At the PBEsol ΔSCF on r2SCAN+rVV10 geometries level, a surface Mo atom (bonded to 10 Mo, and to Cl of the adsorbate; level with the adsorbate-free surface's top heavy atom; one of 6 alike) beside reacted SiHCl3 (split into SiH (on Mo) and 3 × Cl (on Mo)) on adsorbate-free Mo (110) facet (adsorbate coverage of 0.89 per nm²) (remark: its lab check passed, but had no case like this; other products may be lower) shows a BE(Mo 3d5/2) relative to the Fermi edge with single-line experimental calibration of 227.71 eV and a molybdenum 3d5/2 core-electron binding energy shift (ΔCEBE) from the same level in the substrate of -0.18 eV.